Calculated properties

Compound & Space group & Theory & Calculated VBM–CBM gap [eV] \\
\hline
MgCd3Te4 & Amm2 & DFT-HSE06 & 1.9 \\
MoB3 & R-3m & DFT-r2SCAN & 0.0 \\